We ran transition-state theory on r2SCAN+rVV10 on the reaction MoCp2H2 → MoH(C5H5)2* + H* (MoCp2H2 = bis(cyclopentadienyl)dihydridomolybdenum) at a full inhibitor layer of butanethiol (bound by BuSH → C4H9S* + ½ H2; 5.9 per nm²) on bare Mo(110) (1.54 nm² cell, gas at 10 Pa) (remark: not checked against measurements; from a constrained structure, not a true saddle; the final products' energy is unknown; the inhibitors move aside, over an unknown barrier; the top may be a constrained point on the way into the layer; with estimated vibrations) and found that its base-10 logarithm of the per-site net rate in s⁻¹ at 150 °C, assuming no competing reactions is -41.4, its base-10 logarithm of the per-site net rate in s⁻¹ at 250 °C, assuming no competing reactions is -33.7 and its base-10 logarithm of the per-site net rate in s⁻¹ at 350 °C, assuming no competing reactions is -28.4.